Relaxed structures from a DFT study of a free-standing 0.7 nm thick (100) film of Ru2Si (Pnma); 16 atomic layers, both faces Ru-terminated and cut 0.18 Å above the next Si layer

They can include metastable forms, forms that only their symmetry keeps from distorting, and reference structures, such as a clean host or a free molecule. Many lattices were held, and may come from another functional.

A film (10 Ru and 6 Si atoms), relaxed in PBEsol:
16
Lattice="4.0088 0 0 0 7.3983 0 0 0 21.1" pbc="T T F"
Ru 3.007 6.905 7.6
Si 3.007 4.54 7.965
Si 1.002 0.663 8.236
Ru 1.002 3.158 8.608
Ru 1.002 5.693 9.128
Ru 3.007 1.678 9.314
Si 3.007 6.703 10.072
Ru 3.007 4.191 10.309
Ru 1.002 0.492 10.791
Si 1.002 3.004 11.028
Ru 1.002 5.377 11.786
Ru 3.007 1.994 11.972
Ru 3.007 6.857 12.492
Si 3.007 4.362 12.864
Si 1.002 0.841 13.135
Ru 1.002 3.206 13.5

A film (10 Ru and 6 Si atoms), relaxed in r2SCAN:
16
Lattice="4.0088 0 0 0 7.3983 0 0 0 21.1" pbc="T T F"
Ru 3.007 6.919 7.556
Si 3.007 4.569 7.956
Si 1.002 0.648 8.245
Ru 1.002 3.153 8.551
Ru 1.002 5.704 9.125
Ru 3.007 1.657 9.316
Si 3.007 6.699 10.103
Ru 3.007 4.182 10.284
Ru 1.002 0.483 10.816
Si 1.002 3 10.997
Ru 1.002 5.356 11.784
Ru 3.007 2.005 11.975
Ru 3.007 6.852 12.549
Si 3.007 4.347 12.855
Si 1.002 0.87 13.144
Ru 1.002 3.22 13.544

A film (10 Ru and 6 Si atoms, net moment 1.1 μB), relaxed in r2SCAN:
16
Lattice="4.0088 0 0 0 7.3983 0 0 0 21.1" pbc="T T F"
Ru 3.007 6.918 7.556
Si 3.007 4.57 7.955
Si 1.002 0.648 8.246
Ru 1.002 3.153 8.552
Ru 1.002 5.704 9.123
Ru 3.007 1.656 9.315
Si 3.007 6.699 10.103
Ru 3.007 4.184 10.285
Ru 1.002 0.485 10.815
Si 1.002 3 10.997
Ru 1.002 5.355 11.785
Ru 3.007 2.005 11.977
Ru 3.007 6.852 12.548
Si 3.007 4.348 12.854
Si 1.002 0.871 13.145
Ru 1.002 3.219 13.544
